| compound | system | method | nearest Mo neighbour distance from the Re solute [Å] | QTAIM charge of the Re solute [e] | site volume of the Re solute from Voronoi tessellation [Å^3] |
|---|---|---|---|---|---|
| Re at the Σ13 (431)[-111] symmetric tilt grain boundary in bcc Mo | most stable site, one solute atom per 1.01 nm² | DFT (r2SCAN) | 2.50 | -0.91 | 15.4 |